DFT results

compound & symmetry & case & method & remark & largest spin moment on one atom [μB] & observed \\
\hline
monoclinic Co$_{4}$Y$_{2}$Ba$_{6}$O$_{15}$ & C2, monoclinic & - & PBE+U & - & 2.970 & - \\
orthorhombic GdSrO$_{2}$Br & Cmcm, orthorhombic & - & PBE+U & - & 6.840 & - \\
tetragonal BiPrS$_{2}$Cl$_{2}$ & P4mm, tetragonal & - & HSE06 hybrid DFT & - & 1.905 & - \\
manganese trichloride & - & 2D sheet, constrained to the TiCl$_{3}$ lattice & DFT (PBE) & - & 3.707 & - \\
cubic Gd$_{6}$Mg$_{23}$C & Fm$\bar{3}$m, cubic & - & PBE+U & - & 7.000 & - \\
SnCrTe$_{3}$ & - & 2D sheet & MS2 & - & 2.766 & - \\
MnSeO4 & Cmcm & spins ferromagnetic & LDA+U & - & 4.601 & MnSeO4 (α, NiSO4 type, Cmcm): ordered moment = 4.76 μB (for Mn, 5 K, neutron diffraction) \\
CrNbS4 & - & sheet & HSE03 & not the ground state & 2.976 & - \\